LAK on r²SCAN geometries gives an O atom (bonded to 2 In and 2 Zn; 3.83 Å from the defect) at interstitial H (charge +1; as a hydroxyl; nearest metals In at 2.6 Å, Zn at 2.6 Å, In at 2.7 Å, In at 2.9 Å and In at 3.0 Å) in amorphous In-Zn oxide (In:Zn = 1:1) (remark: such values missed their lab check; a learned potential made the glass; includes a lasting rearrangement of the glass) a nuclear quadrupole coupling constant C_Q of ¹⁷O of -2.45 MHz. r2SCAN predicts that an O atom (bonded to 1 In, 1 Ga and 2 Zn; 3.96 Å from the defect) at an O vacancy holding one H (charge +1; as H on metal; the missing O was bonded to 2 In, 1 Ga and 1 Zn; nearest metals Ga at 1.8 Å, In at 2.2 Å, In at 2.6 Å, Zn at 3.6 Å and Zn at 3.7 Å) in InGaZnO4 in a low-density amorphous state at 5.53 g/cm³ (remark: such values missed their lab check; a learned potential made the glass; includes a lasting rearrangement of the glass) has a nuclear quadrupole coupling constant C_Q of ¹⁷O of 3.62 MHz and an asymmetry parameter of the nuclear quadrupole interaction of 0.71. LAK on r²SCAN geometries predicts that an O atom (bonded to 4 In; 2.98 Å from the defect) at an O vacancy (charge 0; the missing O was bonded to 3 In; nearest metals In at 1.9 Å, In at 1.9 Å, In at 2.0 Å, Ga at 3.5 Å and In at 3.8 Å) in amorphous indium gallium zinc oxide with an atomic ratio of In:Ga:Zn = 3:1:1 (remark: such values missed their lab check; a learned potential made the glass) has a nuclear quadrupole coupling constant C_Q of ¹⁷O of 0.87 MHz. HSE06 on r²SCAN geometries gives an O atom (bonded to 3 In and 1 Zn; 2.58 Å from the defect) at interstitial H (charge -1; as a hydroxyl; nearest metals Zn at 2.4 Å, Zn at 2.5 Å, In at 2.5 Å, In at 2.9 Å and In at 3.3 Å) in amorphous In-Ga-Zn oxide (In:Ga:Zn = 5:1:3) (remark: such values missed their lab check; a learned potential made the glass; it may ionize in a larger cell; metals trap two of the electrons, and in HSE06 such forms are almost never as stable as charge +1; includes a lasting rearrangement of the glass) a nuclear quadrupole coupling constant C_Q of ¹⁷O of -1.44 MHz. r2SCAN predicts that an O atom (bonded to 2 In, 1 Ga and 1 Zn at 1.80 to 2.28 Å) in amorphous In-Ga-Zn oxide (In:Ga:Zn = 3:1:2) (defect-free, quenched sample 6) (remark: such values missed their lab check; a learned potential made the glass) has a nuclear quadrupole coupling constant C_Q of ¹⁷O of -2.02 MHz and an asymmetry parameter of the nuclear quadrupole interaction of 0.69. r²SCAN with semicore states gives an O atom (bonded to 4 In at 2.13 to 2.38 Å) in amorphous indium gallium zinc oxide with an atomic ratio of In:Ga:Zn = 10:1:1 (melt-quench model no. 4, without defects) (remark: such values missed their lab check; a learned potential made the glass; the sign means little, as η is near 1) a nuclear quadrupole coupling constant C_Q of ¹⁷O of -2.89 MHz. LAK on r²SCAN geometries predicts that an O atom (bonded to 3 In and 1 Zn; to 2 In and 1 Zn without the defect; 2.45 Å from the defect) at an O vacancy (charge +2; the missing O was bonded to 3 In and 1 Zn; nearest metals In at 2.4 Å, Zn at 2.5 Å, In at 2.6 Å, In at 2.6 Å and In at 3.4 Å) in amorphous indium gallium zinc oxide with an atomic ratio of In:Ga:Zn = 2:1:1 (remark: such values missed their lab check; a learned potential made the glass) has a nuclear quadrupole coupling constant C_Q of ¹⁷O of 1.93 MHz. LAK on r²SCAN geometries predicts that an O atom (bonded to 3 Ga; 3.40 Å from the defect) at an O vacancy (charge +2; the missing O was bonded to 4 Ga; nearest metals Ga at 2.1 Å, Ga at 2.2 Å, Ga at 2.3 Å, Ga at 2.4 Å and Ga at 3.3 Å) in a-Ga2O3 (remark: such values missed their lab check; a learned potential made the glass) has a nuclear quadrupole coupling constant C_Q of ¹⁷O of 3.21 MHz. r2SCAN gives an O atom (bonded to 2 Ga and 1 Zn at 1.83 to 2.04 Å) in amorphous GaZnO_x (Ga/Zn = 5/1) (melt-quench model no. 2, without defects) (remark: such values missed their lab check; a learned potential made the glass; the sign means little, as η is near 1) a nuclear quadrupole coupling constant C_Q of ¹⁷O of -4.87 MHz and an asymmetry parameter of the nuclear quadrupole interaction of 0.94. r2SCAN predicts that an O atom (bonded to 3 In and 1 Zn; 3.20 Å from the defect) at an O vacancy (charge 0; the missing O was bonded to 1 In and 2 Ga; nearest metals Ga at 1.5 Å, Ga at 1.6 Å, In at 2.7 Å, Zn at 3.3 Å and In at 3.5 Å) in amorphous indium gallium zinc oxide with an atomic ratio of In:Ga:Zn = 1:3:2 (remark: such values missed their lab check; a learned potential made the glass) has a nuclear quadrupole coupling constant C_Q of ¹⁷O of -2.83 MHz and an asymmetry parameter of the nuclear quadrupole interaction of 0.54. LAK on r²SCAN geometries predicts that an O atom (bonded to 1 In, 1 Ga and 2 Zn; to 1 In, 1 Ga and 3 Zn without the defect; 3.41 Å from the defect) at an O vacancy (charge +2; the missing O was bonded to 1 In and 2 Ga; nearest metals Ga at 2.6 Å, In at 2.7 Å, Ga at 2.8 Å, Zn at 3.3 Å and Ga at 3.3 Å) in amorphous indium gallium zinc oxide with an atomic ratio of In:Ga:Zn = 2:1:2 (remark: such values missed their lab check; a learned potential made the glass) has a nuclear quadrupole coupling constant C_Q of ¹⁷O of 2.30 MHz. LAK on r²SCAN geometries gives an O atom (bonded to 1 In and 2 Zn; to 1 In and 3 Zn without the defect; 2.95 Å from the defect) at an O vacancy holding two H (charge +2; as one H on metal and a hydroxyl; the missing O was bonded to 3 In and 1 Zn; nearest metals In at 2.0 Å, Zn at 2.1 Å, In at 2.3 Å, In at 2.7 Å and Ga at 3.1 Å) in amorphous indium gallium zinc oxide with an atomic ratio of In:Ga:Zn = 4:2:3 (remark: such values missed their lab check; a learned potential made the glass) a nuclear quadrupole coupling constant C_Q of ¹⁷O of 3.73 MHz.